the reaction CH3CH2CH2CH3* → CH3CH2CH2CH2* + H* on Al/Rh-terminated RhAl(110) by harmonic transition-state theory on RPBE//rev-vdW-DF2 (remark: the reactant is unbound in this method, so this means little) => base-10 logarithm of the forward reaction rate constant in s⁻¹ at 200 °C 2.8, base-10 logarithm of the forward reaction rate constant in s⁻¹ at 300 °C 4.4, base-10 logarithm of the forward reaction rate constant in s⁻¹ at 400 °C 5.6
the reaction CH3CO* → CH3C* + O* on Ru(0001) by harmonic transition-state theory on rev-vdW-DF2 (remark: this method missed its lab check on barriers) => base-10 logarithm of the forward reaction rate constant in s⁻¹ at 200 °C 4.0, base-10 logarithm of the forward reaction rate constant in s⁻¹ at 300 °C 5.4, base-10 logarithm of the forward reaction rate constant in s⁻¹ at 400 °C 6.4, log10 of the site-normalized backward rate constant in s⁻¹ at unit coverages, 300 °C -5.0
surface reaction between CH3CH2OH* and N(CH3)2* giving HN(CH3)2* and CH3CH2O* on tungsten (110) by harmonic transition-state theory on rev-vdW-DF2 (remark: this method missed its lab check on barriers) => common logarithm of the rate constant of the forward reaction in s⁻¹ per site, at 200 °C and unit coverages 7.9, common logarithm of the rate constant of the forward reaction in s⁻¹ per site, at 300 °C and unit coverages 8.8, common logarithm of the rate constant of the forward reaction in s⁻¹ per site, at 400 °C and unit coverages 9.4, log10 of the site-normalized backward rate constant in s⁻¹ at unit coverages, 300 °C 2.9
the reaction AlHF2* → AlHF* + F* on Al-terminated Al3Ta(110) by harmonic transition-state theory on optB88-vdW//rev-vdW-DF2 (remark: the same calculation in rev-vdW-DF2 missed its lab check on barriers) => base-10 logarithm of the forward reaction rate constant in s⁻¹ at 200 °C 5.5, base-10 logarithm of the forward reaction rate constant in s⁻¹ at 300 °C 7.0, base-10 logarithm of the forward reaction rate constant in s⁻¹ at 400 °C 8.0, log10 of the site-normalized backward rate constant in s⁻¹ at unit coverages, 300 °C 13.1, log10 of the probability of reaction per surface impingement from the gas at 300 °C 0.0
surface reaction Ir(CH2CHCHCH2)* + O* = Ir* + CH2CHCH(CH2)O* on the (111) facet of Ir by harmonic transition-state theory on r2SCAN+rVV10//rev-vdW-DF2 (remark: the same calculation in rev-vdW-DF2 missed its lab check on barriers; the saddle is only one stage's, and another may be higher; a much lower path may exist; DFT didn't follow the whole path) => common logarithm of the rate constant of the forward reaction in s⁻¹ per site, at 200 °C and unit coverages -9.8, common logarithm of the rate constant of the forward reaction in s⁻¹ per site, at 300 °C and unit coverages -5.9, common logarithm of the rate constant of the forward reaction in s⁻¹ per site, at 400 °C and unit coverages -3.2, log10 of the site-normalized backward rate constant in s⁻¹ at unit coverages, 300 °C 3.7
SiH2Br* dissociation to SiHBr* and H* on C54-phase TiSi2(131) with mixed Si/Ti termination (indexed with a < b < c) by harmonic transition-state theory on optB88-vdW//rev-vdW-DF2 (remark: the same calculation in rev-vdW-DF2 missed its lab check on barriers; the barrier may be too low, as DFT didn't follow the whole path) => base-10 logarithm of the forward reaction rate constant in s⁻¹ at 200 °C 8.6, base-10 logarithm of the forward reaction rate constant in s⁻¹ at 300 °C 9.4, base-10 logarithm of the forward reaction rate constant in s⁻¹ at 400 °C 10.0, log10 of the site-normalized backward rate constant in s⁻¹ at unit coverages, 300 °C 8.0
elementary step CH3COH* + * → CH3CO* + H* on Rh(111) by harmonic transition-state theory on RPBE//rev-vdW-DF2 => base-10 logarithm of the forward reaction rate constant in s⁻¹ at 200 °C 9.3, base-10 logarithm of the forward reaction rate constant in s⁻¹ at 300 °C 10.0, base-10 logarithm of the forward reaction rate constant in s⁻¹ at 400 °C 10.4, log10 of the site-normalized backward rate constant in s⁻¹ at unit coverages, 300 °C 5.4
the reaction CH3CH2CH3* → CH3CH2CH2* + H* on Mo/Si-terminated tetragonal MoSi2(110) by harmonic transition-state theory on r2SCAN+rVV10//rev-vdW-DF2 (remark: the same calculation in rev-vdW-DF2 missed its lab check on barriers) => base-10 logarithm of the forward reaction rate constant in s⁻¹ at 200 °C 1.7, base-10 logarithm of the forward reaction rate constant in s⁻¹ at 300 °C 3.5, base-10 logarithm of the forward reaction rate constant in s⁻¹ at 400 °C 4.8, log10 of the site-normalized backward rate constant in s⁻¹ at unit coverages, 300 °C 7.3, log10 of the probability of reaction per surface impingement from the gas at 300 °C -7.5
dissociation of SiH2N(C(CH3)(NCH3))(CH3)* into Me-amd* and SiH2* on Ru/Si-terminated RuSi(110) (CsCl structure), Me-amd: N,N'-dimethylacetamidinate by harmonic transition-state theory on rev-vdW-DF2 (remark: this method missed its lab check on barriers) => base-10 logarithm of the forward reaction rate constant in s⁻¹ at 200 °C 5.8, base-10 logarithm of the forward reaction rate constant in s⁻¹ at 300 °C 7.0, base-10 logarithm of the forward reaction rate constant in s⁻¹ at 400 °C 7.8, log10 of the site-normalized backward rate constant in s⁻¹ at unit coverages, 300 °C 9.1
surface reaction NH3* + F* ⟶ NH2* + HF* on the Co(0001) slab by harmonic transition-state theory on optB88-vdW//rev-vdW-DF2 (remark: the same calculation in rev-vdW-DF2 missed its lab check on barriers) => common logarithm of the rate constant of the forward reaction in s⁻¹ per site, at 200 °C and unit coverages 4.5, common logarithm of the rate constant of the forward reaction in s⁻¹ per site, at 300 °C and unit coverages 5.8, common logarithm of the rate constant of the forward reaction in s⁻¹ per site, at 400 °C and unit coverages 6.8, log10 of the site-normalized backward rate constant in s⁻¹ at unit coverages, 300 °C 11.3
the reaction acac* → CH3CCHC(CH3)O* + O* on Al/Ni-terminated NiAl(110), acac: acetylacetonate by harmonic transition-state theory on r2SCAN+rVV10//rev-vdW-DF2 (remark: the same calculation in rev-vdW-DF2 missed its lab check on barriers) => base-10 logarithm of the forward reaction rate constant in s⁻¹ at 200 °C 6.5, base-10 logarithm of the forward reaction rate constant in s⁻¹ at 300 °C 7.3, base-10 logarithm of the forward reaction rate constant in s⁻¹ at 400 °C 7.9, log10 of the site-normalized backward rate constant in s⁻¹ at unit coverages, 300 °C 6.9
cleavage of hydrogen from surface-bound CH3C(CH2)CH3, with CH3C(CH2)CH2 and H both staying adsorbed, on RuAl(100) terminated by aluminum by harmonic transition-state theory on RPBE//rev-vdW-DF2 => base-10 logarithm of the forward reaction rate constant in s⁻¹ at 200 °C 2.3, base-10 logarithm of the forward reaction rate constant in s⁻¹ at 300 °C 4.2, base-10 logarithm of the forward reaction rate constant in s⁻¹ at 400 °C 5.5, log10 of the site-normalized backward rate constant in s⁻¹ at unit coverages, 300 °C 1.2, log10 of the probability of reaction per surface impingement from the gas at 300 °C -13.1
the reaction MoOBr2* → MoOBr* + Br* on Mo(111) by harmonic transition-state theory on rev-vdW-DF2 (remark: this method missed its lab check on barriers; the saddle has no imaginary mode on a rigid slab) => base-10 logarithm of the forward reaction rate constant in s⁻¹ at 200 °C 11.3, base-10 logarithm of the forward reaction rate constant in s⁻¹ at 300 °C 11.6, base-10 logarithm of the forward reaction rate constant in s⁻¹ at 400 °C 11.7, log10 of the site-normalized backward rate constant in s⁻¹ at unit coverages, 300 °C 8.6
the reaction CNH2* → CNH* + H* on Si-terminated TiSi(210) (axes b < c < a) by harmonic transition-state theory on rev-vdW-DF2 (remark: this method missed its lab check on barriers) => base-10 logarithm of the forward reaction rate constant in s⁻¹ at 200 °C 3.8, base-10 logarithm of the forward reaction rate constant in s⁻¹ at 300 °C 5.5, base-10 logarithm of the forward reaction rate constant in s⁻¹ at 400 °C 6.7, log10 of the site-normalized backward rate constant in s⁻¹ at unit coverages, 300 °C 6.3
N2* → 2 N* on Si-terminated tetragonal WSi2(112) by harmonic transition-state theory on optB88-vdW//rev-vdW-DF2 (remark: the same calculation in rev-vdW-DF2 missed its lab check on barriers; the surface itself rearranges) => base-10 logarithm of the forward reaction rate constant in s⁻¹ at 200 °C -1.5, base-10 logarithm of the forward reaction rate constant in s⁻¹ at 300 °C 0.3, base-10 logarithm of the forward reaction rate constant in s⁻¹ at 400 °C 1.6, log10 of the site-normalized backward rate constant in s⁻¹ at unit coverages, 300 °C -12.0, log10 of the probability of reaction per surface impingement from the gas at 300 °C -11.5
the reaction NbH3(Cp)* → NbH2(Cp)* + H* on Si-terminated NbSi2(10-12) by harmonic transition-state theory on rev-vdW-DF2 (remark: this method missed its lab check on barriers; the surface itself rearranges) => base-10 logarithm of the forward reaction rate constant in s⁻¹ at 200 °C 10.4, base-10 logarithm of the forward reaction rate constant in s⁻¹ at 300 °C 10.9, base-10 logarithm of the forward reaction rate constant in s⁻¹ at 400 °C 11.3, log10 of the site-normalized backward rate constant in s⁻¹ at unit coverages, 300 °C 5.7
conversion of adsorbed MoO2Cl2 and adsorbed SiCl3 into adsorbed MoO2Cl and adsorbed SiCl4 on Si-terminated Mo3Si(110) by harmonic transition-state theory on RPBE//rev-vdW-DF2 => common logarithm of the rate constant of the forward reaction in s⁻¹ per site, at 200 °C and unit coverages 0.7, common logarithm of the rate constant of the forward reaction in s⁻¹ per site, at 300 °C and unit coverages 2.8, common logarithm of the rate constant of the forward reaction in s⁻¹ per site, at 400 °C and unit coverages 4.3, log10 of the site-normalized backward rate constant in s⁻¹ at unit coverages, 300 °C 3.6
reaction Cu(dmap)2* → Cu(dmap)* + dmap* on Al-terminated θ-CuAl2(001) precovered with 15.9 Al per nm², 1.83 nm² cell, dmap: 1-dimethylamino-2-propoxide by harmonic transition-state theory on r2SCAN+rVV10//rev-vdW-DF2 (remark: the same calculation in rev-vdW-DF2 missed its lab check on clean surfaces' barriers; an adsorbed state may be short-lived; the surface itself rearranges; may be too fast, as any rise to the separated fragments isn't counted) => base-10 logarithm of the forward reaction rate constant in s⁻¹ at 200 °C 10.9, base-10 logarithm of the forward reaction rate constant in s⁻¹ at 300 °C 10.9, base-10 logarithm of the forward reaction rate constant in s⁻¹ at 400 °C 11.0
the reaction CHCHCH* → CHCHC* + H* on N/Ti-terminated TiN(100) by harmonic transition-state theory on optB88-vdW//rev-vdW-DF2 (remark: the same calculation in rev-vdW-DF2 missed its lab check on barriers) => base-10 logarithm of the forward reaction rate constant in s⁻¹ at 200 °C -1.4, base-10 logarithm of the forward reaction rate constant in s⁻¹ at 300 °C 1.0, base-10 logarithm of the forward reaction rate constant in s⁻¹ at 400 °C 2.7, log10 of the site-normalized backward rate constant in s⁻¹ at unit coverages, 300 °C 7.2
the reaction Ta(NH3)Br* → TaBr* + NH3* on N-terminated ε-TaN(10-11) by harmonic transition-state theory on rev-vdW-DF2 (remark: this method missed its lab check on barriers; the barrier may be too low, as DFT didn't follow the whole path; the saddle is mainly another motion than the bond's breaking) => base-10 logarithm of the forward reaction rate constant in s⁻¹ at 200 °C 9.1, base-10 logarithm of the forward reaction rate constant in s⁻¹ at 300 °C 9.7, base-10 logarithm of the forward reaction rate constant in s⁻¹ at 400 °C 10.1, log10 of the site-normalized backward rate constant in s⁻¹ at unit coverages, 300 °C 6.5
decomposition of adsorbed Ni(CH3C(O)CHC(CH2)O)(acac) to adsorbed Ni(acac) and CH3C(O)CHC(CH2)O fragments on NiSi(111) with Ni/Si termination, acac: acetylacetonate by harmonic transition-state theory on r2SCAN+rVV10//rev-vdW-DF2 (remark: the same calculation in rev-vdW-DF2 missed its lab check on barriers; close to its periodic image, so may depend on the cell's size; the surface itself rearranges; the barrier may be too low, as DFT didn't follow the whole path) => base-10 logarithm of the forward reaction rate constant in s⁻¹ at 200 °C 5.9, base-10 logarithm of the forward reaction rate constant in s⁻¹ at 300 °C 7.1, base-10 logarithm of the forward reaction rate constant in s⁻¹ at 400 °C 7.9
SiClCH2CHCH2(ads) → SiCH2CHCH2(ads) + Cl(ads) on Si-terminated RhSi(011) (MnP type, axes b < a < c) by harmonic transition-state theory on RPBE//rev-vdW-DF2 => base-10 logarithm of the forward reaction rate constant in s⁻¹ at 200 °C 12.4, base-10 logarithm of the forward reaction rate constant in s⁻¹ at 300 °C 12.6, base-10 logarithm of the forward reaction rate constant in s⁻¹ at 400 °C 12.8, log10 of the site-normalized backward rate constant in s⁻¹ at unit coverages, 300 °C 6.9
the reaction CH2NH2* → CHNH2* + H* on Si-terminated IrSi(011) (axes b < a < c) by harmonic transition-state theory on r2SCAN+rVV10//rev-vdW-DF2 (remark: the same calculation in rev-vdW-DF2 missed its lab check on barriers) => base-10 logarithm of the forward reaction rate constant in s⁻¹ at 200 °C 5.7, base-10 logarithm of the forward reaction rate constant in s⁻¹ at 300 °C 7.1, base-10 logarithm of the forward reaction rate constant in s⁻¹ at 400 °C 8.1, log10 of the site-normalized backward rate constant in s⁻¹ at unit coverages, 300 °C 7.7
reaction AlH2(acac)* → AlH(acac)* + H* on Al/Ir-terminated IrAl(110), acac: acetylacetonate by harmonic transition-state theory on r2SCAN+rVV10//rev-vdW-DF2 (remark: the same calculation in rev-vdW-DF2 missed its lab check on barriers; a bond is so stretched that an adsorbate may be little more than its pieces) => base-10 logarithm of the forward reaction rate constant in s⁻¹ at 200 °C 11.5, base-10 logarithm of the forward reaction rate constant in s⁻¹ at 300 °C 11.8, base-10 logarithm of the forward reaction rate constant in s⁻¹ at 400 °C 12.0, log10 of the site-normalized backward rate constant in s⁻¹ at unit coverages, 300 °C 10.1
surface reaction MoO2(NH)(ads) → MoO(NH)(ads) + O(ads) on the Mo/N-terminated (001) plane of β-Mo2N by harmonic transition-state theory on RPBE//rev-vdW-DF2 (remark: the saddle has no imaginary mode on a rigid slab) => base-10 logarithm of the forward reaction rate constant in s⁻¹ at 200 °C 3.0, base-10 logarithm of the forward reaction rate constant in s⁻¹ at 300 °C 4.8, base-10 logarithm of the forward reaction rate constant in s⁻¹ at 400 °C 6.0, log10 of the site-normalized backward rate constant in s⁻¹ at unit coverages, 300 °C 7.3
cleavage of hydrogen from surface-bound NH3, with NH2 and H both staying adsorbed, on Al3Ti(110) terminated by aluminum by harmonic transition-state theory on r2SCAN+rVV10//rev-vdW-DF2 (remark: the same calculation in rev-vdW-DF2 missed its lab check on barriers) => base-10 logarithm of the forward reaction rate constant in s⁻¹ at 200 °C 0.7, base-10 logarithm of the forward reaction rate constant in s⁻¹ at 300 °C 2.7, base-10 logarithm of the forward reaction rate constant in s⁻¹ at 400 °C 4.1, log10 of the site-normalized backward rate constant in s⁻¹ at unit coverages, 300 °C -0.5, log10 of the probability of reaction per surface impingement from the gas at 300 °C -4.8